When substitutional Li on the Ni site in cubic RbNiF3 (space group #221) (1-in-6 replacement) is calculated with r²SCAN, the unit-cell parameter a is 4.059 angstrom and the ΔV_atom/V_atom is -0.107 %.
We ran PBEsol on a neutral Mn antisite on the Co site in intermetallic HfNbMnCo (space group #216) (calculated in a cell of 32 atoms) and found that its DOS near EF (about ±0.4 eV) is 0.693 states/eV per atom, its spin polarization ratio near the Fermi energy is 23.46 %, its net spin magnetic moment per cell is 6.461 μ_B and its largest on-site spin moment is 1.114 μ_B.
We ran r²SCAN on the intermetallic CoPd2 (001) surface (space group #12) (5.9 Å thick) (remark: doubtful: this method may have relaxed the cell to another structure than the given one) and found that its E_surf is 1.34 J/m².
We ran HSE06 on neutral interstitial Kr in SrMnTeO6 (space group #149) (calculated in a cell of 27 atoms) and found that its computed largest energy gap near the Fermi level is 3.172 eV, its computed highest occupied to lowest unoccupied eigenvalue gap is 3.172 eV, its net spin magnetic moment per cell is 9 μ_B and its largest on-site spin moment is 2.796 μ_B.
When a neutral Bi vacancy in Bi2WO6 (space group P42/mnm) (36-atom cell, from the pure elements) is calculated with r2SCAN+D3(BJ), the formation energy is 4.74 eV.
We ran r²SCAN on the (110) surface of KIn2ClBr2 (space group I4/mmm) (12.9 Å film) and found that its CBM depth below vacuum is 2.33 eV.
When the intermetallic La2RhSn4 (010) surface (space group #38) (11.5 Å thick) is calculated with vdW-DF3-opt1, the workfunction is 3.87 eV.
We ran LDA on the (101) surface of Ca5Ag4Zn (space group P4/mmm) (10.7 Å film) (remark: doubtful: it includes the strain energy of another functional's geometry) and found that its E_surf is 1.00 J/m².
When a neutral Cs-on-K antisite in CsKIn2Pb2 (space group P4mm) (24-atom cell) is calculated with HSE06 (remark: doubtful), the DOS near EF (about ±0.4 eV) is 0.164 states/eV per atom.
When the (010) surface of MnNi5 (space group Cmmm) (5.2 Å film) is calculated with r²SCAN, the magnetization M is 1.29 Bohr magnetons per atom.
When a neutral Ir vacancy (next to 4 Al and 7 Cu) in Ir2Cu3Al3 (space group P3m1) (32-atom cell) is calculated with vdW-DF, the DOS near EF (about ±0.4 eV) is 0.381 states/eV per atom.
When a neutral missing Cl atom in K2WCl4Br2 (space group #87) (36-atom supercell, referenced to the pure elements) is calculated with PBEsol, the formation energy is 2.79 eV.
When Ta11NbSe48I4 (space group #3) is calculated with PBEsol, the electron effective mass is 0.93 m0.
When Pb3Sn2Se2Te3 (space group #160) is calculated with PBEsol, the computed highest occupied to lowest unoccupied eigenvalue gap is 0.125 eV.
We ran PBE0 on RbC2N2I3 (space group #59) and found that its computed largest energy gap near the Fermi level is 4.718 eV and its computed highest occupied to lowest unoccupied eigenvalue gap is 4.718 eV.
We ran HSE06 on substitutional Sb on the Ti site in B27 TiSi (1-in-16 replacement) and found that its substitution energy E_sub is 5.43 eV.